First-principles data

diamond cubic silicon (space group Fd-3m), point defect Cu_i, neutral, 1 unpaired electron | r²SCAN + T-matrix (remark: not checked against measurements; leaves out scattering by the defect's spin or reorientation; sensitive to a small gap between the defect's levels) | lowest resonant phonon-scattering frequency (sharp or broad, from the scattering phase shifts): 1.9 THz
zincblende boron nitride, point defect Cu_i, charge +1 | HSE06 (partly with r²SCAN force constants) + T-matrix (remark: not checked against measurements; the defect's scattering is probably a little low; a charged defect's resonance can depend on the cell's size; from a small supercell, whose images affect the defect strongly) | lowest resonant phonon-scattering frequency (sharp or broad, from the scattering phase shifts): 2.1 THz
zincblende aluminum arsenide (space group F-43m), point defect F_As, charge +2, F relaxed off the site | PBEsol (partly with r²SCAN force constants) + T-matrix (remark: not checked against measurements; the defect's scattering is probably a little low; a charged defect's resonance can depend on the cell's size) | lowest resonant phonon-scattering frequency (sharp or broad, from the scattering phase shifts): 4.0 THz
hexagonal gallium(III) nitride, point defect Pd_Ga, neutral, 3 unpaired electrons | PBEsol (partly with r²SCAN force constants) + T-matrix (remark: not checked against measurements; leaves out scattering by the defect's spin or reorientation) | lowest resonant phonon-scattering frequency (sharp or broad, from the scattering phase shifts): 3.0 THz
bromellite (beryllia), point defect N_i, charge -1 | r²SCAN + T-matrix (remark: not checked against measurements; the defect's scattering is probably a little low; a charged defect's resonance can depend on the cell's size) | lowest resonant phonon-scattering frequency (sharp or broad, from the scattering phase shifts): 6.1 THz
zincblende Ge0.5Si0.5, point defect Cr_i, ordered model, charge +1, 5 unpaired electrons | HSE06 (partly with r²SCAN force constants) + T-matrix (remark: not checked against measurements; leaves out scattering by the defect's spin or reorientation; the real, disordered material conducts heat much less well) | lowest resonant phonon-scattering frequency (sharp or broad, from the scattering phase shifts): 4.7 THz
germanium-I, point defect Ta_Ge, charge +1, Ta relaxed off the site, like an interstitial beside a vacancy | r²SCAN + T-matrix (remark: not checked against measurements) | lowest resonant phonon-scattering frequency (sharp or broad, from the scattering phase shifts): 1.7 THz
bixbyite In2O3 (space group Ia-3), Mo on In's site, C2-symmetric In site, charge +3 | PBEsol (partly with r²SCAN force constants) + T-matrix (remark: not checked against measurements; the defect's scattering is probably a little low; a charged defect's resonance can depend on the cell's size) | lowest resonant phonon-scattering frequency (sharp or broad, from the scattering phase shifts): 3.8 THz
β-silicon carbide, point defect P_i, charge +5 | r²SCAN + T-matrix (remark: not checked against measurements; the defect's scattering is probably a little low; a charged defect's resonance can depend on the cell's size) | lowest resonant phonon-scattering frequency (sharp or broad, from the scattering phase shifts): 7.7 THz
rutile stannic oxide, point defect Mn_Sn, neutral, 3 unpaired electrons | PBEsol (partly with r²SCAN force constants) + T-matrix (remark: not checked against measurements; leaves out scattering by the defect's spin or reorientation) | lowest resonant phonon-scattering frequency (sharp or broad, from the scattering phase shifts): 4.1 THz
C (space group Fd-3m), interstitial Ni, charge +1, 1 unpaired electron | r²SCAN + T-matrix (remark: not checked against measurements; leaves out scattering by the defect's spin or reorientation; rough, as its electronic state depends on the k-points; rough, as an atom is too loosely held to be harmonic) | lowest resonant phonon-scattering frequency (sharp or broad, from the scattering phase shifts): 1.2 THz
α-aluminium oxide (space group R-3c), point defect N_i, charge +3 | PBEsol (partly with r²SCAN force constants) + T-matrix (remark: not checked against measurements; the defect's scattering is probably a little low; a charged defect's resonance can depend on the cell's size) | lowest resonant phonon-scattering frequency (sharp or broad, from the scattering phase shifts): 5.4 THz
indium gallium zinc oxide (space group R3m), point defect Ta_In, ordered model, charge +2 | HSE06 (partly with r²SCAN force constants) + T-matrix (remark: not checked against measurements; the defect's scattering is probably a little low; a charged defect's resonance can depend on the cell's size; the real, disordered material conducts heat much less well) | lowest resonant phonon-scattering frequency (sharp or broad, from the scattering phase shifts): 1.9 THz
beta-Si3N4 (space group P63/m), As on N's site, 6h N site, charge -2, As relaxed off the site | r²SCAN + T-matrix (remark: not checked against measurements; the defect's scattering is probably a little low; a charged defect's resonance can depend on the cell's size; this method makes the pure crystal's conductivity far too high) | lowest resonant phonon-scattering frequency (sharp or broad, from the scattering phase shifts): 3.3 THz
2H-aluminum nitride, point defect Cr_Al, neutral, 3 unpaired electrons | r²SCAN + T-matrix (remark: not checked against measurements; leaves out scattering by the defect's spin or reorientation) | lowest resonant phonon-scattering frequency (sharp or broad, from the scattering phase shifts): 4.6 THz
zincblende gallium(III) arsenide (space group F-43m), point defect Sb_Ga, neutral | HSE06 (partly with r²SCAN force constants) + T-matrix (remark: not checked against measurements; rough, as its electronic state depends on the k-points; the force constants are rough) | lowest resonant phonon-scattering frequency (sharp or broad, from the scattering phase shifts): 0.90 THz
zinc-blende BP (space group F-43m), W on B's site, neutral, 1 unpaired electron | r²SCAN + T-matrix (remark: not checked against measurements; leaves out scattering by the defect's spin or reorientation; rough, as its electronic state depends on the k-points; the force constants are rough; sensitive to a small gap between the defect's levels) | lowest resonant phonon-scattering frequency (sharp or broad, from the scattering phase shifts): 2.9 THz
zincblende aluminium phosphide, point defect Si_i, charge +2 | PBEsol (partly with r²SCAN force constants) + T-matrix (remark: not checked against measurements; the defect's scattering is probably a little low; a charged defect's resonance can depend on the cell's size) | lowest resonant phonon-scattering frequency (sharp or broad, from the scattering phase shifts): 1.9 THz
baddeleyite (zirconium oxide), point defect In_Zr, charge -1 | PBEsol (partly with r²SCAN force constants) + T-matrix (remark: not checked against measurements; the defect's scattering is probably a little low; a charged defect's resonance can depend on the cell's size; the host's anharmonic force constants fit less well than usual) | lowest resonant phonon-scattering frequency (sharp or broad, from the scattering phase shifts): 8.5 THz
zincblende indium(III) arsenide (space group F-43m), point defect Be_In, charge -1 | HSE06 (partly with r²SCAN force constants) + T-matrix (remark: not checked against measurements; the defect's scattering is probably a little low; a charged defect's resonance can depend on the cell's size) | lowest resonant phonon-scattering frequency (sharp or broad, from the scattering phase shifts): 2.7 THz
cubic aluminum antimonide, point defect N_Sb, neutral | r²SCAN + T-matrix (remark: not checked against measurements) | lowest resonant phonon-scattering frequency (sharp or broad, from the scattering phase shifts): 3.2 THz
MgO (space group Fm-3m), Li on Mg's site, charge -1 | r²SCAN + T-matrix (remark: not checked against measurements; the defect's scattering is probably a little low; a charged defect's resonance can depend on the cell's size) | lowest resonant phonon-scattering frequency (sharp or broad, from the scattering phase shifts): 13 THz
zincblende gallium antimonide (space group F-43m), point defect C_Ga, charge +1 | PBEsol (partly with r²SCAN force constants) + T-matrix (remark: not checked against measurements; the defect's scattering is probably a little low; a charged defect's resonance can depend on the cell's size; the host's gap nearly or wholly closes in this functional; sensitive to a small gap between the defect's levels) | lowest resonant phonon-scattering frequency (sharp or broad, from the scattering phase shifts): 2.5 THz
monoclinic HfO2 (space group P21/c), P on O's site, threefold O site, charge +5, P relaxed off the site, like an interstitial beside a vacancy | HSE06 (partly with r²SCAN force constants) + T-matrix (remark: not checked against measurements; the defect's scattering is probably a little low; a charged defect's resonance can depend on the cell's size; the host's anharmonic force constants fit less well than usual) | lowest resonant phonon-scattering frequency (sharp or broad, from the scattering phase shifts): 3.0 THz